Relaxed structures from a DFT study of Ga on As's site near the interface of Al2O3 on In0.5Ga0.5As(110)

They can include metastable forms and reference structures, such as a clean host or a free molecule. Learned potentials proposed many of the starting structures, and made any amorphous part.

A periodic cell (Al120As107Ga61H8In48O180, charge -2), relaxed in HSE06:
524
Lattice="11.849 12.4576 0 -11.849 12.4576 0 0.4713 -0.3127 30.4117" pbc="T T T"
As 1.627 4.107 0.169
As 1.602 8.204 0.204
As -4.492 8.255 0.176
As 7.365 8.251 0.169
As 1.617 16.566 0.165
As 1.618 20.675 0.203
As -10.227 12.416 0.33
As 1.607 12.403 0.318
As -4.031 16.603 0.445
As 7.812 16.589 0.425
Ga 3.075 6.164 0.5
Ga 3.074 18.622 0.494
Ga -2.771 14.369 0.647
Ga 9.081 14.356 0.628
Ga -2.953 6.446 0.656
Ga -2.912 10.028 0.72
Ga 8.944 10.029 0.697
Ga -2.937 18.911 0.662
Ga 2.721 10.266 0.83
As -4.1 12.281 0.834
As 7.745 12.276 0.816
Ga -9.128 10.279 0.856
Ga -9.114 14.531 0.896
Ga 2.718 14.523 0.878
H -3.284 12.293 2.113
H 8.553 12.287 2.099
In 0.21 4.109 2.376
In 0.207 16.569 2.38
In -5.795 8.188 2.464
In 0.257 8.198 2.452
In 6.057 8.19 2.458
In -11.694 12.338 2.507
In 0.152 12.334 2.506
In -5.74 16.606 2.505
In 6.1 16.595 2.484
In 0.264 20.662 2.451
As -1.373 2.01 2.627
As 4.43 6.147 2.583
As -1.424 6.178 2.562
As -7.444 10.233 2.632
As -1.417 10.22 2.648
As 4.397 10.23 2.618
As -1.372 14.468 2.644
As 4.44 14.548 2.614
As -7.392 14.553 2.63
As -1.418 18.643 2.574
As 4.429 18.6 2.576
As -1.414 22.682 2.624
In -6.012 12.375 2.699
In 5.828 12.373 2.682
As 1.676 4.084 4.587
Ga -2.84 6.147 4.631
As -4.245 8.204 4.591
As 1.72 8.185 4.626
As 7.598 8.21 4.59
Ga 8.97 10.278 4.634
As -10.137 12.364 4.629
As 1.703 12.362 4.632
Ga 8.976 14.435 4.639
As -4.209 16.532 4.63
As 1.669 16.545 4.59
As 7.633 16.525 4.606
Ga -2.838 18.618 4.646
As 1.72 20.646 4.629
Ga 3.112 6.118 4.664
Ga -8.792 10.271 4.718
Ga -2.88 10.276 4.662
Ga 3.054 10.271 4.711
As -4.272 12.365 4.679
As 7.569 12.364 4.659
Ga -2.869 14.441 4.664
Ga -8.797 14.475 4.7
Ga 3.042 14.476 4.692
Ga 3.108 18.578 4.656
As -1.508 1.962 6.703
In 0.08 4.043 6.671
As -1.505 6.126 6.709
As 4.433 6.117 6.738
In -5.825 8.191 6.698
In 0.084 8.202 6.672
In 6.027 8.193 6.708
As -1.507 10.287 6.711
In 0.093 12.361 6.705
As -1.511 14.429 6.735
In -5.808 16.51 6.729
In 0.072 16.52 6.677
In 6.03 16.506 6.7
As -1.513 18.597 6.729
As 4.429 18.574 6.727
In 0.087 20.666 6.681
As -1.508 22.747 6.673
In 0.099 24.813 6.696
As -7.412 10.275 6.759
As 4.434 10.278 6.752
In -5.834 12.366 6.79
In 6.012 12.37 6.777
As -7.428 14.446 6.762
As 4.407 14.445 6.752
Ga 8.984 10.278 8.748
As 1.636 4.035 8.78
Ga -2.872 6.112 8.792
Ga 3.015 6.103 8.775
As -4.233 8.192 8.777
As 1.66 8.195 8.757
As 7.607 8.2 8.79
Ga -8.821 10.259 8.81
Ga -2.876 10.276 8.783
Ga 3.037 10.268 8.811
As -10.183 12.343 8.789
As 1.657 12.347 8.799
As 7.599 12.352 8.837
Ga -8.83 14.428 8.824
Ga -2.868 14.424 8.835
Ga 2.994 14.449 8.811
Ga 8.985 14.409 8.796
As -4.229 16.501 8.819
As 1.62 16.514 8.787
As 7.62 16.485 8.777
Ga -2.87 18.587 8.829
Ga 3.012 18.579 8.765
As 1.642 20.653 8.781
As -4.244 12.354 8.856
As 4.406 6.094 10.802
In -5.853 8.174 10.845
In 0.075 8.199 10.847
As 4.433 10.26 10.845
In 5.991 16.463 10.835
As 4.428 18.549 10.775
As -1.568 22.729 10.809
As -1.53 1.941 10.88
In 0.065 4.011 10.894
As -1.518 6.109 10.872
In 5.998 8.159 10.878
As -7.425 10.256 10.852
As -1.542 10.274 10.853
In 0.077 12.344 10.901
In 11.924 12.313 10.883
In -5.878 12.359 10.921
In 5.957 12.388 10.903
As -7.457 14.432 10.889
As -1.542 14.412 10.935
As 4.347 14.434 10.873
In -5.846 16.481 10.892
In 0.054 16.496 10.914
As -1.544 18.571 10.926
In 0.054 20.671 10.894
Ga 3.069 18.566 12.825
As 1.714 4.037 12.943
Ga -2.964 6.082 12.903
Ga 3.073 6.102 12.871
As 1.718 8.192 12.88
Ga -8.77 10.233 12.935
Ga -3.015 10.297 12.857
Ga 8.871 10.325 12.874
As -10.113 12.321 12.926
As 7.528 16.477 12.943
As 1.706 20.612 12.918
As -4.314 8.171 12.956
As 7.527 8.155 12.968
Ga 3.138 10.251 12.953
As 1.716 12.296 12.953
As 7.457 12.39 13.002
Ga -8.795 14.397 12.997
Ga -2.95 14.39 13.018
Ga 3.046 14.405 13.007
Ga 8.908 14.393 12.95
As -4.357 16.45 13.045
As 1.699 16.494 12.959
Ga -2.981 18.53 12.991
As -4.381 12.358 13.058
In -0.047 8.202 14.801
As -1.625 10.241 14.836
In 11.722 12.141 14.754
In -0.138 20.702 14.806
Ga -1.726 22.637 14.847
As -1.382 1.978 14.874
As -1.538 6.083 14.915
In 0.001 12.259 14.926
As 4.325 18.551 14.941
In 0.112 4.056 15.004
As 4.308 6.094 15.007
As 4.505 10.274 15.041
As -1.414 14.404 14.984
In 5.921 16.474 15.041
As -1.547 18.485 14.997
In -5.904 8.141 15.065
In 5.999 8.126 15.123
As -7.427 10.263 15.061
As 4.404 14.374 15.122
In 0.12 16.493 15.054
As -7.529 14.352 15.199
In -5.952 16.447 15.185
In -5.737 12.353 15.38
In 6.21 12.39 15.379
Ga 2.506 6.357 16.697
Ga 2.549 18.765 16.657
Ga -9.165 9.864 16.785
Ga 2.771 9.96 16.758
Ga -2.938 10.259 16.919
Ga 8.945 10.284 16.914
As 7.833 16.316 16.873
Ga -2.911 6.032 16.96
As -10.331 12.147 16.993
As 1.661 12.226 16.957
Ga 2.792 14.423 17.007
As -3.989 16.285 17.008
As 1.049 8.239 17.079
Ga 9.396 14.256 17.078
Ga -9.172 14.408 17.084
Ga -2.905 18.504 17.063
As 1.033 20.568 17.084
As -4.302 8.079 17.174
As 1.362 4.146 17.334
As 7.526 8.069 17.286
Ga -2.332 14.262 17.282
As 1.448 16.606 17.323
As -4.066 12.419 17.435
As 7.771 12.471 17.514
H -8.376 9.472 18.235
H 3.488 9.537 18.209
H 7.088 16.336 18.187
O 3.585 19.106 18.238
O 3.506 6.678 18.289
O -1.524 10.02 18.287
H -4.71 16.277 18.343
O -1.438 22.451 18.308
O -1.267 2.62 18.424
O -1.14 15.312 18.459
Al -0.39 23.84 18.556
O -1.956 5.468 18.788
Al -0.717 4.223 18.932
O -8.431 13.932 18.914
O 3.367 13.961 18.877
O -1.922 18.06 18.883
O -1.4 12.975 19.021
O 10.558 12.69 19.121
O -6.872 16.611 19.127
O 5.01 16.564 19.107
Al -0.579 16.916 19.087
Al -0.882 11.383 19.195
Al -9.652 12.56 19.342
Al 2.095 12.626 19.304
Al 3.803 5.399 19.431
Al 3.855 8.027 19.405
Al 3.854 17.826 19.384
Al 3.883 20.451 19.362
Al -4.771 8.469 19.631
O -6.564 9.095 19.598
O 5.226 9.137 19.633
Al 7.075 8.625 19.684
Al -2.088 9.136 19.733
O -3.773 9.895 19.723
O 5.868 11.856 19.685
O 0.912 23.575 19.732
O -3.039 7.675 19.823
O 8.014 10.1 19.797
O 0.75 11.216 19.757
Al -2.009 21.74 19.81
Al -0.713 1.647 19.91
Al -0.704 14.313 19.944
Al 4.042 15.188 19.95
O -3.026 20.309 19.943
Al -7.813 15.219 19.978
O -5.531 11.628 20.099
O 2.803 4.148 20.222
Al -2.826 6.043 20.22
O 2.838 16.618 20.22
O 1.126 1.33 20.254
O 2.289 8.441 20.321
Al 4.824 10.72 20.328
O -8.543 11.271 20.258
O 3.142 11.329 20.26
O 1.091 13.861 20.254
Al -2.86 18.647 20.265
O 2.347 20.809 20.344
O 4.529 6.668 20.447
Al -6.895 10.629 20.404
O -5.9 14.842 20.43
Al 6.256 16.532 20.376
Al -5.597 16.578 20.369
O 0.719 18.174 20.42
O 4.604 19.094 20.393
O -4.48 5.427 20.51
O 0.799 5.821 20.5
Al 1.86 10.15 20.532
O 5.972 14.824 20.457
O -4.504 17.963 20.528
O -0.902 3.593 20.647
Al 6.33 13.146 20.636
Al 1.983 22.537 20.565
O -0.565 8.587 20.7
O -0.913 16.091 20.732
O -0.482 21.014 20.746
O -1.777 10.794 20.768
Al -3.728 11.25 20.772
Al -5.508 13.209 20.764
Al 0.835 7.479 20.936
Al 0.843 19.861 20.888
O 10.102 10.652 21.018
Al 8.452 11.216 21.006
O -3.783 13.046 21.118
O 8.05 12.96 21.104
O -5.067 7.983 21.418
O 6.734 8.046 21.439
Al 1.691 4.689 21.482
Al 1.697 17.111 21.472
Al -5.916 6.401 21.554
Al 5.909 6.45 21.559
O 3.57 14.603 21.62
O -1.174 13.688 21.681
O 10.657 13.668 21.683
O -8.288 14.646 21.657
Al 1.865 1.835 21.759
O -1.976 5.962 21.834
Al 1.874 14.273 21.767
O -6.43 17.073 21.867
O 5.436 17.051 21.871
O -2.006 18.456 21.871
Al -0.675 9.996 21.978
O 5.025 10.309 22.112
O -6.581 12.917 22.082
O 5.383 12.932 22.089
Al -0.548 22.401 22.057
Al -1.559 4.228 22.169
O 1.179 10.002 22.158
O -6.809 10.217 22.16
Al -2.818 13.926 22.237
Al 8.998 13.907 22.213
Al -1.626 16.723 22.221
O 1.296 22.455 22.197
O -4.06 10.541 22.416
O 1.15 3.251 22.482
O 7.77 10.569 22.533
O 1.181 15.695 22.499
Al -5.327 9.279 22.576
Al 6.469 9.347 22.581
O -3.087 15.657 22.613
O 8.795 15.651 22.579
O 2.634 5.481 22.749
O 2.651 17.936 22.706
O 0.619 19.55 22.72
O 0.597 7.187 22.763
O -10.404 13.02 22.948
O 1.422 12.994 22.934
Al 4.875 14.485 22.912
Al -1.197 7.199 22.983
Al -0.367 12.917 23.04
Al 11.496 12.913 23.038
Al -7.017 14.477 22.979
Al -1.167 19.653 23.002
O 5.191 19.12 23.128
O 5.191 6.671 23.154
O -1.435 8.927 23.193
Al 4.81 11.711 23.245
Al 4.342 5.095 23.318
O -0.809 11.287 23.304
Al -7.054 11.657 23.259
Al 4.345 17.539 23.304
O -1.318 21.366 23.296
O 11.146 11.284 23.387
O -0.68 4.436 23.683
Al 1.962 9.716 23.707
O 8.974 12.95 23.709
O -2.896 12.955 23.718
O -0.686 16.868 23.697
Al 2.018 22.162 23.769
Al 1.984 6.681 23.925
O 2.911 8.252 23.86
O -5.379 14.481 23.884
O 6.513 14.534 23.864
Al 1.995 19.109 23.907
O 2.922 20.672 23.874
Al -3.869 11.445 23.961
O -7.541 15.931 24.023
O 4.312 15.914 23.992
O 3.174 10.995 24.117
Al 7.967 11.473 24.077
O 4.109 13.275 24.098
Al -4.225 15.808 24.11
Al 7.68 15.852 24.076
O -5.659 8.751 24.202
O 6.129 8.802 24.21
O -8.597 10.943 24.161
O -5.566 11.749 24.214
O -7.738 13.248 24.153
O -0.624 1.619 24.334
Al 0.506 3.051 24.258
O 6.258 11.786 24.278
Al 0.499 15.477 24.263
Al 4.544 7.703 24.413
Al 2.382 13.012 24.448
O -0.649 14.055 24.351
Al 4.564 20.137 24.404
Al -9.48 13.074 24.476
O -1.706 6.743 24.606
Al -1.121 10.082 24.601
O 6.986 17.28 24.643
O -1.703 19.164 24.61
O -4.909 17.247 24.662
Al -1.073 22.55 24.665
O 2.091 2.295 24.942
O 3.627 6.082 24.916
O 0.708 9.739 24.917
O 2.08 14.7 24.927
O 3.647 18.505 24.896
O -2.966 10.338 24.971
O 8.92 10.352 25.024
O 0.762 22.193 24.976
Al -0.589 5.378 25.234
Al 6.123 13.314 25.202
Al -2.307 13.794 25.219
Al 9.589 13.813 25.192
Al -0.583 17.813 25.241
Al -5.803 13.207 25.261
O 8.874 15.435 25.331
O 0.93 6.434 25.399
O -3 15.426 25.35
O 0.942 18.872 25.385
Al 3.711 15.252 25.504
Al -8.125 15.299 25.554
O 0.262 3.88 25.826
O 0.274 16.318 25.828
Al -5.264 8.532 25.918
Al 6.567 8.532 25.916
O 7.779 12.986 25.928
Al 3.29 11.018 25.964
Al -8.498 11.08 25.994
O -9.753 12.324 26.043
O 2.071 12.296 26.034
O -4.108 12.989 25.962
O -4.294 7.039 26.09
Al -2.545 7.06 26.144
O -6.992 8.195 26.127
O -4.3 19.495 26.066
Al -2.547 19.493 26.141
O 4.844 8.174 26.152
O -6.895 11.495 26.336
O -6.819 14.301 26.332
O 5.038 14.27 26.297
Al -4.981 17.799 26.292
Al 6.885 17.798 26.285
O -1.064 10.331 26.382
O 4.88 11.328 26.358
O -1.031 22.771 26.451
Al 3.809 5.657 26.64
Al 3.817 18.079 26.622
O 3.016 4.03 26.72
O -1.62 5.677 26.742
O 3.028 16.451 26.691
O 2.509 9.707 26.838
Al 0.658 9.959 26.776
Al -2.846 10.129 26.79
Al 9.013 10.096 26.825
O -1.609 18.119 26.751
Al 0.709 22.42 26.812
O -4.684 9.846 26.934
O -1.734 13.913 26.87
O 10.142 13.92 26.85
O 2.571 22.214 26.861
O 7.165 9.817 26.96
O 5.394 5.451 27.087
Al 1.203 6.841 27.145
Al 9.019 15.528 27.139
O 5.405 17.907 27.07
Al 1.224 19.285 27.129
Al 1.344 3.701 27.214
Al -2.839 15.542 27.154
Al 1.357 16.136 27.21
O -2.383 8.393 27.28
O -2.366 20.818 27.283
O 2.916 6.987 27.45
O 2.94 19.439 27.418
Al 3.756 8.589 27.53
O -4.093 16.797 27.485
O 7.759 16.776 27.469
Al 3.781 21.045 27.516
O 0.307 8.29 27.588
O 0.353 20.739 27.598
Al 5.752 10.706 27.719
Al -6.064 10.759 27.702
Al -3.906 12.835 27.72
Al 7.929 12.808 27.697
O 0.973 2.016 27.806
Al -10.056 12.825 27.814
Al 1.776 12.807 27.794
O 0.962 14.459 27.803
O 0.766 5.286 27.941
O 0.789 17.732 27.93
O -2.753 11.503 27.973
O 0.513 11.488 27.951
O 9.092 11.499 27.971
Al 4.973 13.67 28.046
O 0.549 23.956 27.965
Al -6.865 13.694 28.077
Al -0.733 1.887 28.233
Al -0.741 14.341 28.24
O 8.073 14.455 28.241
O -1.426 3.532 28.307
Al -0.969 5.231 28.33
O 6.293 12.339 28.254
O -5.536 12.364 28.304
O -8.431 13.043 28.276
O 3.398 13.054 28.257
O -3.775 14.48 28.273
O -1.421 15.989 28.316
Al -0.946 17.682 28.336
O 4.761 9.546 28.548
O -7.057 9.583 28.489
Al -1.177 8.267 28.619
Al -1.144 20.713 28.611
Al 10.753 11.498 28.749
Al -1.107 11.504 28.78
Al -4.873 15.803 28.848
Al 6.978 15.779 28.826
O 5.461 15.031 28.972
O -6.389 15.054 29.009
O -1.333 6.614 29.339
O -1.302 19.067 29.346
O -1.264 9.831 29.481
O -1.139 13.191 29.496
O 10.716 13.184 29.477
O -1.254 22.285 29.46
H 4.607 18.312 29.744
H 4.614 5.862 29.757
